compound & theory & remark & result \\
\hline
an O vacancy holding one H in amorphous InGaZnO4 (cooled at 3 K/ps) & DD-PBE0 & a learned potential made the glass; not checked against measurements; leaves out levels buried in the valence band; some of its traps are shallow in r2SCAN, and may ionise in a larger cell & scatter (standard deviation) over sites of the occupied Kohn-Sham defect level, q = -1 0.31 eV \\
an O vacancy in amorphous In-Ga-Zn oxide (In:Ga:Zn = 5:1:3) & HISS & a learned potential made the glass; leaves out levels buried in the valence band; some of its traps are shallow in r2SCAN, and may ionise in a larger cell & scatter (standard deviation) over sites of the occupied Kohn-Sham defect level, q = 0 0.45 eV \\